First-principles data

With r2SCAN+rVV10, we obtain for a shorted capacitor of polar (Pca21) Hf0.5Zr0.5O2 (001) between O-ended IrO2(100) electrodes (10 cation planes thick, ordered alloy, rutile IrO2 strained to fit the film, abrupt single-domain model, polarization counted from cubic fluorite, at the interface that the polarization points toward) (remark: not checked against measurements; the film became distorted at an interface; the film reconstructed here) a distance from the film's outermost cations to the electrode's first plane of 1.53 Å, a buckling of the electrode's first plane of 0.51 Å, a Bader charge of the nearer half of the electrode of -2.22 e/nm², a mean Bader charge of the film's outermost O of -1.14 e and a greatest height of the film's O beyond its outermost cations of 1.24 Å.